r2SCAN-D4//ωB97X-D3(BJ) run on gas-phase dissociative ionization e⁻ + Rh(MeCp)(CO)2 → Rh(CO)2⁺ + MeCp + 2 e⁻ (remark: not checked against measurements; a ground state's spin is unsure) finished: reaction threshold energy from thermochemistry at 0 K = 11.68 eV
r2SCAN + T-matrix and Boltzmann transport run on ZnInGaO4 (indium gallium zinc oxide) in R3m, La_Ga, chemically ordered cell with 1 × 10²⁰ neutral defects per cm³, at 300 K within the relaxation time approximation (remark: this method missed its lab check; the real, disordered material conducts heat much less well) finished: cut-off frequency below which phonon modes account for 50% of the lattice heat conduction = 1.3 THz, phonon mean free path ℓ at which the normalised accumulated κ is 50% = 260 nm